At the r2SCAN+SOC level, a neutral Ag-site vacancy in Ag2 Au1 Pd5 (Pbam, no. 55) (pure-element reservoirs, 32-atom supercell) (remark: doubtful: it includes the strain energy of another functional's geometry) shows a formation energy of 1.55 eV.